DFT results

AgCu$_{3}$Hg$_{2}$S$_{8}$Si$_{2}$ (P1) by DFT (PBEsol) => E$_{f}$ -0.41 eV/atom
Fe-Pd-Al compound Fe$_{2}$Pd$_{8}$Al (C2/m) by DFT-LDA => net magnetic moment μ 0.71 μ_B/atom
Ba$_{4}$BrSbTe$_{2}$ (I4/mmm) by rev-vdW-DF2 (remark: doubtful) => electron band mass 0.36 mₑ
Ba-Ni-Cu compound Ba$_{2}$NiCu (R3m) by MACE-MPA-0 (machine-learned potential) => E$_{f}$ -0.03 eV/atom
AgIn$_{4}$SbSe$_{8}$ (R3m), neutral selenium vacancy (next to 3 In and 1 Sb), 28-atom cell, from the pure elements by vdW-DF2 (remark: doubtful: it includes the strain energy of another functional's geometry) => defect formation enthalpy ΔH$_{f}$ 0.02 eV
BaCrS$_{3}$ (barium chromium sulfide) (P6$_{3}$/mmc) by HSE06 hybrid DFT => computed energy band gap 0.00 eV
orthogersdorffite (nickel arsenic sulfide), (1 0 0) surface plane, 11.2 Å film by r2SCAN+rVV10 => workfunction 5.15 eV
Sr-Au-Ag-Al compound Sr$_{2}$AuAg$_{3}$Al$_{4}$ (C222), tin atom occupying an aluminum lattice site (site 2 of 3), 1 in 12 by r2SCAN meta-GGA => N(E) within ~0.4 eV of E$_{F}$ 0.426 states/eV per atom
MoPt$_{2}$Si$_{3}$ (molybdenum platinum silicide) (Pmc2$_{1}$), silver atom occupying a platinum lattice site (10-fold site), 1 in 8 by optPBE-vdW (remark: doubtful: it includes the strain energy of another functional's geometry) => ΔE$_{sub}$ 2.04 eV
CaPdAlSi$_{2}$ (calcium palladium aluminum silicide) (I-4m2), neutral silicon vacancy, 45-atom cell by r2SCAN meta-GGA => N(E) within ~0.4 eV of E$_{F}$ 0.238 states/eV per atom
CsCuCdS$_{2}$ (cesium copper cadmium sulfide) (Cmme) by vdW-DF2 => average volume per atom 30.1 Å3/atom
NbPdSi (niobium palladium silicide) (Pnma), (0 1 0) surface plane, 9.4 Å film by HSE12s => workfunction 4.39 eV
Fe-Ir-Ga compound FeIr$_{6}$Ga$_{5}$ (C2/m), palladium atom occupying an iridium lattice site (next to 1 Fe and 7 Ga), 1 in 12 by r2SCAN meta-GGA => cell length a 7.677 Å, b 12.43 Å, c 4.134 Å, average nearest-neighbor distance at the 8-coordinate dopant site 2.652 Å, relative variation of the volume per atom 0.610 %
RbScTe$_{2}$ (rubidium scandium telluride) (P6$_{3}$/mmc), (11-20) surface plane, 4.3 Å film by GAM (remark: doubtful: it includes the strain energy of another functional's geometry) => surface energy γ 0.09 J/m^2
SrCaCu$_{4}$O$_{4}$ (strontium calcium copper oxide) (I-4m2) by r2SCAN meta-GGA => average volume per atom 13.9 Å3/atom
S$_{5}$SeSr$_{6}$ (C2/m) by r2SCAN meta-GGA => E$_{f}$ -2.45 eV/atom